Computed values

When MgMo2O4 (Fd-3m) (at a pressure of 6 GPa) is calculated with r²SCAN+SOC, the mean atomic volume is 10.8 Å^3/atom.
When VP (Pnma) is calculated with HSE06 hybrid DFT, the calculated band gap is 0.00 eV.
We ran r2SCAN meta-GGA on ordered Pd2Ge0.5Si0.5 (P4/mmm) and found that its incompressibility is 161 GPa.
We ran r2SCAN meta-GGA on KNaNb2O6 (Pm) ((001)-plane biaxial strain: -0.75%) and found that its mean atomic volume is 12.7 Å^3/atom.
When LaYCu2S4 (P-3m1) is calculated with BLYP, the mean atomic volume is 29.3 Å^3/atom.
When sphalerite ZnSe (uniaxial strain ε = +1.5% along [001]) is calculated with GW (G0W0@HSE06), the calculated direct band gap is 2.873 eV. In the lab, unstrained ZnSe (F-43m) shows a band gap of 2.58 eV (298 K).
We ran r2SCAN meta-GGA on KHBr2 (R-3m) (uniaxial strain ε = -3.6% along [1-100]) (remark: doubtful: the cell may not be fully relaxed; without LO-TO splitting) and found that its highest optical phonon frequency at Γ is 818 cm⁻¹.
We ran GW (G0W0@PBEsol) on ScCu3Al2O6 (P-3m1) and found that its calculated band gap is 3.07 eV.
We ran evGW0@r²SCAN on CuCNSe (R3m) (cell parameters taken from CuCNS) and found that its calculated direct band gap is 3.151 eV.
When Sn5Se6 (C2/m) is calculated with AM05 (remark: doubtful: it includes the strain energy of another functional's geometry), the ΔH_f is -0.40 eV/atom.
We ran BEEF-vdW on NiIn2S4 (C2/m) and found that its mean atomic volume is 23.9 Å^3/atom.
When Sn2Cd2ZnTe5 (R3m) is calculated with MS-PBEl, the calculated band gap is 0.72 eV.